Within transition-state theory on rev-vdW-DF2//r²SCAN+rVV10, the reaction [C4H7O2]* + Hf(NMe2)4 → NMe2* + [C4H7O2]Hf(NMe2)3* (Hf(NMe2)4 = tetrakis(dimethylamido)hafnium) at a full inhibitor layer of butanoic acid (bound by nPrCOOH + OH* → C4H7O2* + H2O; 5.0 per nm²), less one molecule per cell, on amorphous HfO2 with 6.7 OH/nm² (1.19 nm² cell, gas at 10 Pa) (remark: not checked against measurements; a higher saddle may lie on the way; from a constrained structure, not a true saddle; one patch of a glass that a learned potential made; the product can fall back, so it assumes a further step that takes 1 s; with estimated vibrations) is found to have a log10 of the net rate per site in s⁻¹ at 150 °C, ignoring competing reactions of -47.8, a log10 of the net rate per site in s⁻¹ at 250 °C, ignoring competing reactions of -42.6 and a log10 of the net rate per site in s⁻¹ at 350 °C, ignoring competing reactions of -39.1.
Within transition-state theory on rev-vdW-DF2//r²SCAN+rVV10, the reaction SiH2(NEt2)2 → SiH2(NEt2)* + NEt2* (SiH2(NEt2)2 = bis(diethylamino)silane) at a full inhibitor layer of aniline (bound by aniline → C6H6N* + ½ H2; 2.7 per nm²) on bare W(110) (1.48 nm² cell, gas at 10 Pa) (remark: not checked against measurements; the inhibitors move aside, over an unknown barrier; the product can fall back, so it assumes a further step that takes 1 s; with estimated vibrations) is found to have a log10 of the net rate per site in s⁻¹ at 150 °C, ignoring competing reactions of -31.7, a log10 of the net rate per site in s⁻¹ at 250 °C, ignoring competing reactions of -28.9 and a log10 of the net rate per site in s⁻¹ at 350 °C, ignoring competing reactions of -26.9.
Within transition-state theory on HSE06-D3(BJ)//r²SCAN+rVV10, the reaction [C6H6N]* + MoCl5 → Cl* + [C6H6N]MoCl4 at a full inhibitor layer of aniline (bound by aniline + OH* → C6H6N* + H2O; 4.9 per nm²), less one molecule per cell, on hydroxylated w-ZnO(0001) with 5.6 bridging OH nm⁻² (1.44 nm² cell, gas at 10 Pa) (remark: not checked against measurements; from a constrained structure, not a true saddle; in the adsorbed product the ligand only bridges to the surface; its electronic state is in doubt; other bonds change too; the adsorbed precursor is ionized, so this holds only at about one per cell; the polar slab has an unscreened field; the reference layer relaxed to a lower form; with estimated vibrations) is found to have a log10 of the net rate per site in s⁻¹ at 250 °C, ignoring competing reactions of -2.2, a log10 of the net rate per site in s⁻¹ at 400 °C, ignoring competing reactions of -1.9 and a log10 of the net rate per site in s⁻¹ at 550 °C, ignoring competing reactions of -1.6.
The reaction Ru(acac)2(CO)2 → C12H13O6Ru* + H* (by C-H scission, with the H going to the surface's N; Ru(acac)2(CO)2 = bis(acetylacetonato)dicarbonylruthenium) at a full inhibitor layer of aniline (bound by aniline → C6H6N* + ½ H2; 4.5 per nm²), less one molecule per cell, on bare TiN(100) surface (1.78 nm² cell, gas at 10 Pa) was studied in transition-state theory on optB88-vdW//r²SCAN+rVV10 (remark: not checked against measurements; an unconfirmed saddle; the product can fall back, so it assumes a further step that takes 1 s; with estimated vibrations), where its log10 of the net rate per site in s⁻¹ at 150 °C, ignoring competing reactions equals -28.0, its log10 of the net rate per site in s⁻¹ at 250 °C, ignoring competing reactions equals -26.2 and its log10 of the net rate per site in s⁻¹ at 350 °C, ignoring competing reactions equals -25.0.
The reaction O-H* + SiH2I2 → O-SiH2I* + HI at a full inhibitor layer of (dimethylamino)trimethylsilane (bound by SiMe3(NMe2) + H* → SiC3H9* + C2H7N; 2.8 per nm²), less one molecule per cell, on amorphous SiO2 with 4.1 OH/nm² (1.45 nm² cell, gas at 10 Pa) was studied in transition-state theory on ωB97M-V//r²SCAN+rVV10 (remark: not checked against measurements; from a constrained structure, not a true saddle; one patch of a glass that a learned potential made; the slab has a lower form; with estimated vibrations), where its log10 of the net rate per site in s⁻¹ at 250 °C, ignoring competing reactions equals -4.4, its log10 of the net rate per site in s⁻¹ at 400 °C, ignoring competing reactions equals -3.7 and its log10 of the net rate per site in s⁻¹ at 550 °C, ignoring competing reactions equals -3.2.
Within transition-state theory on rev-vdW-DF2//r²SCAN+rVV10, the reaction MoO2Cl2 → MoO2Cl* + Cl* at a full inhibitor layer of butylphosphonic acid (bound by BuPO3H2 → PC4H10O3* + H*; 2.8 per nm²), less one molecule per cell, on wurtzite-structure (B4) CoO(0001) with 5.7 bridging OH per nm², standing in for the native oxide of cobalt (1.40 nm² cell, gas at 10 Pa) (remark: not checked against measurements; the inhibitors move aside, over an unknown barrier; the product can fall back, so it assumes a further step that takes 1 s; this method nearly closes the oxide's gap; with estimated vibrations) is found to have a log10 of the net rate per site in s⁻¹ at 250 °C, ignoring competing reactions of 3.8, a log10 of the net rate per site in s⁻¹ at 400 °C, ignoring competing reactions of 2.7 and a log10 of the net rate per site in s⁻¹ at 550 °C, ignoring competing reactions of 0.0.
The reaction O-H* + Hf(NMe2)4 → O-Hf(NMe2)3* + HNMe2 (Hf(NMe2)4 = tetrakis(dimethylamido)hafnium) at a full inhibitor layer of 3-hexyne (bound by hexyne → C6H10*; 0.6 per nm²) on disordered RuO2 adlayer on Ru(0001) with surface OH coverage of 3.8 per nm² (model of native RuOx on Ru) (1.57 nm² cell, gas at 10 Pa) was studied in transition-state theory on r²SCAN+rVV10 (remark: not checked against measurements; an unconfirmed saddle; one patch of a glass that a learned potential made; the separated products may be too high; with estimated vibrations), where its log10 of the net rate per site in s⁻¹ at 150 °C, ignoring competing reactions equals 4.1, its log10 of the net rate per site in s⁻¹ at 250 °C, ignoring competing reactions equals 4.1 and its log10 of the net rate per site in s⁻¹ at 350 °C, ignoring competing reactions equals 4.0.
The reaction C8H18O3P* → C8H17* + HO3P* at a full inhibitor layer of octylphosphonic acid (bound by OctPO3H2 → PC8H18O3* + ½ H2; 5.7 per nm²) on clean Ru(0001) (1.57 nm² cell) was studied in transition-state theory on optB88-vdW//r²SCAN+rVV10 (remark: r2SCAN+rVV10 missed its lab check on layers' densities and losses; a product that is written as adsorbed lies loose; faster ways of decomposing weren't searched; the product can fall back, so it assumes a further step that takes 1 s; the products may lie far above their lowest places; with estimated vibrations), where its log10 of the net rate per site in s⁻¹ at 150 °C, ignoring competing reactions equals -21.8, its log10 of the net rate per site in s⁻¹ at 250 °C, ignoring competing reactions equals -15.1, its log10 of the net rate per site in s⁻¹ at 350 °C, ignoring competing reactions equals -11.5 and its log10 of the net rate per site in s⁻¹ at 450 °C, ignoring competing reactions equals -9.9.
The reaction Si-H* + MoO2Cl2 → Si-Cl* + MoHO2Cl on Si0.5Ge0.5(100)-(2×1), with one H on each dimer atom (1.22 nm² cell, gas at 10 Pa) was studied in transition-state theory on optB88-vdW//r²SCAN+rVV10 (remark: r2SCAN+rVV10 missed its lab check on sticking probabilities; one random arrangement of the alloy; with estimated vibrations), where its log10 of the net rate per site in s⁻¹ at 150 °C, ignoring competing reactions equals -5.7, its log10 of the net rate per site in s⁻¹ at 250 °C, ignoring competing reactions equals -4.7, its log10 of the net rate per site in s⁻¹ at 350 °C, ignoring competing reactions equals -4.0 and its log10 of the net rate per site in s⁻¹ at 450 °C, ignoring competing reactions equals -3.5.
Within transition-state theory on rev-vdW-DF2//r²SCAN+rVV10, the reaction Si-H* + Ru(tmm)(CO)3 → Si-Ru(CO)3(tmm·H)* (Ru(tmm)(CO)3 = tricarbonyl(trimethylenemethane)ruthenium) on Si(100)-(2×1), with one H on each dimer atom (1.18 nm² cell, gas at 10 Pa) (remark: this method missed its lab check on sticking probabilities; from a constrained structure, not a true saddle; with estimated vibrations) is found to have a log10 of the net rate per site in s⁻¹ at 350 °C, ignoring competing reactions of -8.8 and a log10 of the net rate per site in s⁻¹ at 450 °C, ignoring competing reactions of -7.5.
Within transition-state theory on optB88-vdW//r²SCAN+rVV10, the reaction HfCl4 → HfCl3* + Cl* at a full inhibitor layer of ethanol (bound by EtOH → C2H5O* + ½ H2; 5.4 per nm²), less one molecule per cell, on bare Co(0001) (1.47 nm² cell, gas at 10 Pa) (remark: not checked against measurements; from a constrained structure, not a true saddle; the inhibitors move aside, over an unknown barrier; the reference layer relaxed to a lower form; the top may be a constrained point on the way into the layer; with estimated vibrations) is found to have a log10 of the net rate per site in s⁻¹ at 150 °C, ignoring competing reactions of -1.4, a log10 of the net rate per site in s⁻¹ at 250 °C, ignoring competing reactions of -1.2 and a log10 of the net rate per site in s⁻¹ at 350 °C, ignoring competing reactions of -1.4.
The reaction Ru(C5H5)Et(CO)* + H2 → RuHEt(CO)* + CpH on AlN(0001), with NH2 on three in four of the top Al atoms and NH3 on the rest, carrying the product of RuCpEt(CO)2 → Ru(C5H5)Et(CO)* + CO (1.00 nm² cell, gas at 10 Pa) was studied in transition-state theory on rev-vdW-DF2//r²SCAN+rVV10 (remark: not checked against measurements; other bonds change too; the polar slab has an unscreened field; the precursor's own reaction is doubtful; with estimated vibrations), where its log10 of the net rate per site in s⁻¹ at 150 °C, ignoring competing reactions equals -7.5, its log10 of the net rate per site in s⁻¹ at 250 °C, ignoring competing reactions equals -5.4, its log10 of the net rate per site in s⁻¹ at 350 °C, ignoring competing reactions equals -4.0 and its log10 of the net rate per site in s⁻¹ at 450 °C, ignoring competing reactions equals -3.1.
Within transition-state theory on rev-vdW-DF2//r²SCAN+rVV10, the reaction O-[C3H9Si]* + Ru(EtCp)2 → O-Ru(EtCp)* + [C3H9Si]EtCp (Ru(EtCp)2 = bis(ethylcyclopentadienyl)ruthenium) at a full inhibitor layer of (dimethylamino)trimethylsilane (bound by SiMe3(NMe2) + H* → SiC3H9* + C2H7N; 2.7 per nm²), less one molecule per cell, on amorphous MoO3 with 4.1 OH/nm² (model of the native oxide on Mo) (1.46 nm² cell, gas at 10 Pa) (remark: not checked against measurements; a lower path may exist; a structure isn't fully relaxed; from a constrained structure, not a true saddle; its electronic state is in doubt; one patch of a glass that a learned potential made; the final products' energy is unknown; with estimated vibrations) is found to have a log10 of the net rate per site in s⁻¹ at 150 °C, ignoring competing reactions of -57.6, a log10 of the net rate per site in s⁻¹ at 250 °C, ignoring competing reactions of -46.8 and a log10 of the net rate per site in s⁻¹ at 350 °C, ignoring competing reactions of -39.4.
The reaction Mo(PhEt)2 → Mo(PhEt)* + PhEt (Mo(PhEt)2 = bis(ethylbenzene)molybdenum) on SiC (4H polytype, (0001) surface, one H bound to each top Si) (0.98 nm² cell, gas at 10 Pa) was studied in transition-state theory on HSE06-D3(BJ)//r²SCAN+rVV10 (remark: r2SCAN+rVV10 missed its lab check on sticking probabilities; a lower path may exist; a structure isn't fully relaxed; crowded by its periodic images; on the hexagonally stacked one of this polytype's two terraces), where its log10 of the net rate per site in s⁻¹ at 150 °C, ignoring competing reactions equals -16.1, its log10 of the net rate per site in s⁻¹ at 250 °C, ignoring competing reactions equals -13.2, its log10 of the net rate per site in s⁻¹ at 350 °C, ignoring competing reactions equals -11.2 and its log10 of the net rate per site in s⁻¹ at 450 °C, ignoring competing reactions equals -9.7.
Within transition-state theory on r²SCAN+rVV10, the reaction C2F3O* + H2 → C2HF3O + H* at a full inhibitor layer of CF3COOH (bound by CF3COOH → C2OF3* + O* + ½ H2; 3.9 per nm²) on clean Mo(110) (1.54 nm² cell, gas at 10 Pa) (remark: this method missed its lab check on layers' densities and losses; a lower path may exist; the loss may only thin the layer) is found to have a log10 of the net rate per site in s⁻¹ at 150 °C, ignoring competing reactions of -9.1, a log10 of the net rate per site in s⁻¹ at 250 °C, ignoring competing reactions of -5.7, a log10 of the net rate per site in s⁻¹ at 350 °C, ignoring competing reactions of -3.5 and a log10 of the net rate per site in s⁻¹ at 450 °C, ignoring competing reactions of -2.0.
The reaction HfCl4 → HfCl4 (which only trades Cl with the surface, and is left with no bond to it) on β-phase Si3N4 (0001) facet with areal densities [Cl] = 6.0 nm⁻² and [NH] = 6.0 nm⁻² (1.50 nm² cell, gas at 10 Pa) was studied in transition-state theory on ωB97M-V//r²SCAN+rVV10 (remark: r2SCAN+rVV10 missed its lab check on sticking probabilities; a product has no bond to the surface, and might desorb; the product can fall back, so it assumes a further step that takes 1 s), where its log10 of the net rate per site in s⁻¹ at 150 °C, ignoring competing reactions equals -16.9, its log10 of the net rate per site in s⁻¹ at 250 °C, ignoring competing reactions equals -13.8, its log10 of the net rate per site in s⁻¹ at 350 °C, ignoring competing reactions equals -11.6 and its log10 of the net rate per site in s⁻¹ at 450 °C, ignoring competing reactions equals -10.4.
Within transition-state theory on optB88-vdW//r²SCAN+rVV10, the reaction Hf(NMe2)4 → Hf(NMe2)3* + NMe2* (Hf(NMe2)4 = tetrakis(dimethylamido)hafnium) at a full inhibitor layer of 1,3-diisopropylimidazol-2-ylidene (bound by IiPr → IiPr*; 1.3 per nm²) on clean Cu(111) (1.48 nm² cell, gas at 10 Pa) (remark: not checked against measurements; an unconfirmed saddle; the inhibitors move aside, over an unknown barrier; the product can fall back, so it assumes a further step that takes 1 s; with estimated vibrations) is found to have a log10 of the net rate per site in s⁻¹ at 150 °C, ignoring competing reactions of -30.2, a log10 of the net rate per site in s⁻¹ at 250 °C, ignoring competing reactions of -27.9 and a log10 of the net rate per site in s⁻¹ at 350 °C, ignoring competing reactions of -26.4.
The reaction O-H* + AlMe2(OiPr) → O-AlMe2* + iPrOH (AlMe2(OiPr) = isopropoxodimethylaluminium) at a full inhibitor layer of (dimethylamino)trimethylsilane (bound by SiMe3(NMe2) + H* → SiC3H9* + C2H7N; 2.7 per nm²) on amorphous Al2O3 with 7.2 OH/nm² (1.11 nm² cell, gas at 10 Pa) was studied in transition-state theory on rev-vdW-DF2//r²SCAN+rVV10 (remark: not checked against measurements; one patch of a glass that a learned potential made; the slab has a lower form; the top may be a constrained point on the way into the layer; with estimated vibrations), where its log10 of the net rate per site in s⁻¹ at 150 °C, ignoring competing reactions equals -4.5, its log10 of the net rate per site in s⁻¹ at 250 °C, ignoring competing reactions equals -4.6 and its log10 of the net rate per site in s⁻¹ at 350 °C, ignoring competing reactions equals -4.6.
The reaction O-[C5H13O2Si]* + HfCl4 → O-HfCl3* + [C5H13O2Si]Cl* at a full inhibitor layer of trimethoxy(propyl)silane (bound by Si(nPr)(OMe)3 + H* → SiC5H13O2* + CH4O; 2.0 per nm²) on amorphous TiO2 with 4.1 OH/nm² (1.46 nm² cell, gas at 10 Pa) was studied in transition-state theory on HSE06-D3(BJ)//r²SCAN+rVV10 (remark: not checked against measurements; from a constrained structure, not a true saddle; one patch of a glass that a learned potential made; the product can fall back, so it assumes a further step that takes 1 s; the top may be a constrained point on the way into the layer; with estimated vibrations), where its log10 of the net rate per site in s⁻¹ at 250 °C, ignoring competing reactions equals -6.1 and its log10 of the net rate per site in s⁻¹ at 350 °C, ignoring competing reactions equals -6.8.
Within transition-state theory on rev-vdW-DF2//r²SCAN+rVV10, the reaction [C4H9S]* + Hf(NMe2)4 → NMe2* + [C4H9S]Hf(NMe2)3 (Hf(NMe2)4 = tetrakis(dimethylamido)hafnium) at a full inhibitor layer of butanethiol (bound by BuSH + OH* → C4H9S* + H2O; 5.8 per nm²) on hydroxylated h-La2O3(0001) with 10.0 OH nm⁻² (1.20 nm² cell, gas at 10 Pa) (remark: not checked against measurements; from a constrained structure, not a true saddle; the final products' energy is unknown; the slab has a lower form; the surface has many forms, and lower ones may exist; with estimated vibrations) is found to have a log10 of the net rate per site in s⁻¹ at 150 °C, ignoring competing reactions of -120.7, a log10 of the net rate per site in s⁻¹ at 250 °C, ignoring competing reactions of -99.2 and a log10 of the net rate per site in s⁻¹ at 350 °C, ignoring competing reactions of -84.5.
The reaction Mo(PhEt)2 → Mo(PhEt)* + PhEt (Mo(PhEt)2 = bis(ethylbenzene)molybdenum) on amorphous InGaZnO4 with 6.9 OH per nm² (1.16 nm² cell, gas at 10 Pa) was studied in transition-state theory on HSE06-D3(BJ)//r²SCAN+rVV10 (remark: r2SCAN+rVV10 missed its lab check on sticking probabilities; a lower path may exist; an electron probably moves on adsorption; crowded by its periodic images; one patch of a glass that a learned potential made; the slab has a lower form), where its log10 of the net rate per site in s⁻¹ at 150 °C, ignoring competing reactions equals -8.9, its log10 of the net rate per site in s⁻¹ at 250 °C, ignoring competing reactions equals -6.5, its log10 of the net rate per site in s⁻¹ at 350 °C, ignoring competing reactions equals -5.6 and its log10 of the net rate per site in s⁻¹ at 450 °C, ignoring competing reactions equals -4.9.
Within transition-state theory on r²SCAN+rVV10, the reaction O-[C5H13O2Si]* + HfCl4 → O-HfCl3* + [C5H13O2Si]Cl at a full inhibitor layer of trimethoxy(propyl)silane (bound by Si(nPr)(OMe)3 + H* → SiC5H13O2* + CH4O; 2.0 per nm²), less one molecule per cell, on native oxide of tungsten, modeled as amorphous WO3 with 4.1 OH per nm² (1.46 nm² cell, gas at 10 Pa) (remark: not checked against measurements; a higher saddle may lie on the way; an unconfirmed saddle; one patch of a glass that a learned potential made; the by-product is still bonded; with estimated vibrations) is found to have a log10 of the net rate per site in s⁻¹ at 150 °C, ignoring competing reactions of -17.3, a log10 of the net rate per site in s⁻¹ at 250 °C, ignoring competing reactions of -11.5 and a log10 of the net rate per site in s⁻¹ at 350 °C, ignoring competing reactions of -8.4.
The reaction Ru(EtCp)* + H2 → RuH* + EtCpH on hydroxylated monoclinic ZrO2(-111), with 4.5 bridging OH per nm², carrying the product of O-H* + Ru(EtCp)(dmpd) → O-Ru(EtCp)* + Hdmpd (1.33 nm² cell, gas at 10 Pa) was studied in transition-state theory on optB88-vdW//r²SCAN+rVV10 (remark: not checked against measurements; a barrierless path may exist; from a constrained structure, not a true saddle; includes a rearrangement of the surface; with estimated vibrations), where its log10 of the net rate per site in s⁻¹ at 150 °C, ignoring competing reactions equals -24.8, its log10 of the net rate per site in s⁻¹ at 250 °C, ignoring competing reactions equals -18.6, its log10 of the net rate per site in s⁻¹ at 350 °C, ignoring competing reactions equals -14.4 and its log10 of the net rate per site in s⁻¹ at 450 °C, ignoring competing reactions equals -11.4.
The reaction Hf(NMe2)4 → C8H23HfN4* + H* (by C-H scission, on the surface's metal atoms; Hf(NMe2)4 = tetrakis(dimethylamido)hafnium) at a full inhibitor layer of ethanol (bound by EtOH → C2H5O* + ½ H2; 7.8 per nm²) on uncovered cubic TaN(100) in a distorted form (1.54 nm² cell, gas at 10 Pa) was studied in transition-state theory on optB88-vdW//r²SCAN+rVV10 (remark: not checked against measurements; from a constrained structure, not a true saddle; its electronic state is in doubt; the final products' energy is unknown; the ideal slab's distortion is peculiar to this cell; with estimated vibrations), where its log10 of the net rate per site in s⁻¹ at 150 °C, ignoring competing reactions equals -59.9, its log10 of the net rate per site in s⁻¹ at 250 °C, ignoring competing reactions equals -50.2 and its log10 of the net rate per site in s⁻¹ at 350 °C, ignoring competing reactions equals -43.5.